- trigonal AlBN2 (space group No. 156), (11-20) face, 5.7 Å film: PBEsol+D3(BJ) computed band gap 2.4 eV
- cubic BaTiO3 (space group Pm-3m): AM05 computed band gap 1.7 eV [experiment: band gap = 3.41 eV (thermal gap from high-temperature equilibrium conductivity (above 600 C), conductivity minimum vs PO2)]
- β-V2O5 (space group P21/m), sheet, 2 layers: HSEsol computed band gap 2.8 eV [experiment: bulk V2O5 (orthorhombic, Pmmn): optical gap = 2.2 eV (single crystal, optical absorption edge)]
- orthorhombic MgSn5O6 (magnesium tin oxide) (space group No. 25), two-dimensional structure, 2 layers: HSE06@PBE computed band gap 1.6 eV